{"formula": "added Ge atom in a-SiN:H (H content 20 at.%)", "case": "charge +4, Fermi level at the gap centre, ⟨lowest-energy site⟩ averaged over the simulation cells", "xc": "r2SCAN", "remark": "not checked against measurements; the glass is a bond-switching model; the guest binds to a flaw of the glass in some cells", "dissolution energy relative to bulk Ge [eV]": 8.91, "solution energy (atomic Ge reference) [eV]": 5.04}
{"formula": "interstitial Mg in organosilicate glass (SiCOH) with a CH3/Si ratio of 2/3", "case": "charge +1, Fermi level at the gap centre, ⟨lowest-energy site⟩ averaged over the simulation cells", "xc": "r2SCAN+rVV10 on r2SCAN geometries", "remark": "not checked against measurements; the glass is a bond-switching model", "dissolution energy relative to bulk Mg [eV]": 0.78, "solution energy (atomic Mg reference) [eV]": -1.04}
{"formula": "nickel monoaluminide (NiAl)", "sg": "Pm3̄m", "case": "chlorine trapped by the aluminum vacancy, Cl neighbouring 8 Ni and 5 Al, vacancy creation included, Cl from HCl precursor giving off H₂, Al removed to its elemental phase", "xc": "r2SCAN+rVV10 on rescaled r2SCAN geometries", "remark": "not checked against measurements", "E_sol (no ZPE) [eV]": 4.91, "solution energy with zero-point vibrational energy (ZPVE) evaluated at the r2SCAN level [eV]": 4.89}
{"formula": "scandium trialuminide (Al₃Sc)", "sg": "Pm3̄m", "case": "In at the Al position, chemical potentials bounded by the elemental phases or spontaneous vacancy formation, competing compounds not considered", "xc": "optB86b-vdW on r2SCAN geometries", "remark": "not checked against measurements", "In impurity formation energy in the Al-rich limit, referenced to bulk In [eV]": 0.49, "In impurity formation energy in the Sc-rich limit, referenced to bulk In [eV]": -0.15}